First-principles data

Task: estimate the RPBE//rev-vdW-DF2 result for the reaction Ti(CH3)* → Ti* + CH3* on Si-terminated C54-TiSi2(111) (remark: this method puts whole depositions too far uphill).
Answer: ΔE_rxn (species adsorbed separately) 0.26 eV